Computed values

Compound, Case, Functional, Remark, Average bond length around O [angstrom], off-site displacement of the oxygen atom [angstrom], Mean radius R1 of the replaced atom's first coordination shell in the dopant-free host [angstrom]
"hexagonal MoTe2 (2H, P63/mmc) with 6.25% O occupancy of the Te site (1.6×10²¹ O atoms/cm³)", "bulk layered crystal, periodic array of neutral dopants, at the undoped r2SCAN+rVV10 lattice, site symmetry 3m", r²SCAN+rVV10, not checked against measurements, 2.085, 0.82, 2.722